Ga_As near the Al2O3/In0.5Ga0.5As(001) heterointerface on the cation-terminated face, 2.6 Å into the In0.5Ga0.5As from interface 1, the upper cation-terminated (001) face of In0.5Ga0.5As against Al2O3, site bonded to 2 Ga + 2 In; HSE06 (remark: one site in one model; includes a wider rearrangement of the stack; not converged with the cell's size; its depth differs with its charge; this method missed its lab check); +2/0 trap level above the In0.5Ga0.5As valence band edge: 0.26 eV; distance below the In0.5Ga0.5As CBM of the Fermi level at which charge states +2 and 0 have equal formation energy: 0.26 eV; (+2/0) charge transition level above the a-Al2O3 VBM: 2.64 eV; separation between the amorphous Al2O3 conduction-band edge and the +2/0 trap level, E_C − E_t: 2.80 eV